Calculated properties

cubic boron monoarsenide, Cl$_{i}$, charge +1
functional: r2SCAN meta-GGA
remark: rough, as an atom is too loosely held to be harmonic
on-site spring constant k$_{min}$ of chlorine in the most compliant direction: 2.5 eV/Å²
intermediate principal on-site spring constant k$_{mid}$ of chlorine: 14.2 eV/Å²
on-site force constant of Cl along the stiffest direction: 39.8 eV/Å²